First-principles data

Formula  Symmetry  System  Method  Remark  Result  experiment
BaMoO4  I41/amd  -  r2SCAN  -  cell length a 8.018 Å; c 7.139 Å; mass density 4.302 g/cc; ⟨d$_{NN}$⟩ 1.925 Å  BaMoO4 (scheelite, I41/a): density 4.975 g/cm³
tetragonal CuInCl$_4$  I-4, No. 82  -  r2SCAN  doubtful: two programs disagree under PBEsol  cell length a 5.466 Å  -
tetragonal CaLa$_2$SnN  P4/mmm, No. 123  -  r2SCAN  -  cell length a 5.094 Å; c 4.949 Å; mass density 5.826 g/cc; ⟨d$_{NN}$⟩ 2.719 Å; mean interatomic distance between nitrogen and its 6 nearest neighbouring atoms 2.523 Å  -
ZrPtZn  P-62m  -  r2SCAN  -  cell length a 7.156 Å; c 3.528 Å; mass density 11.20 g/cc; ⟨d$_{NN}$⟩ 2.682 Å; mean interatomic distance between zirconium and its 11 nearest neighbouring atoms 2.940 Å  -
FeSi  R-3m  -  r2SCAN  -  cell length a 3.858 Å; c 4.727 Å; mass density 6.863 g/cc; ⟨d$_{NN}$⟩ 2.362 Å; mean interatomic distance between silicon and its 8 nearest neighbouring atoms 2.363 Å  FeSi (P213): density 6.1 g/cm³ (300 K)
monoclinic Al$_2$In$_2$PAs$_3$  C2/m, No. 12  +1.2% biaxial strain in the (001) plane  PBEsol  -  cell length a 12.95 Å; unit-cell edge length b 3.852 Å; c 6.507 Å; mass density 5.596 g/cc; ⟨d$_{NN}$⟩ 2.635 Å; distance from arsenic to the closest atom in its first coordination shell 2.656 Å  -
orthorhombic Nb$_2$TiC$_3$  Immm, No. 71  -  r2SCAN  -  cell length a 3.137 Å; unit-cell edge length b 4.433 Å; c 9.406 Å; mass density 6.849 g/cc; ⟨d$_{NN}$⟩ 2.199 Å  -
orthorhombic Na$_2$PdS$_2$  Cmc2$_1$, No. 36  -  r2SCAN  -  cell length a 3.552 Å; unit-cell edge length b 10.33 Å; c 10.87 Å; mass density 3.608 g/cc; ⟨d$_{NN}$⟩ 2.566 Å  -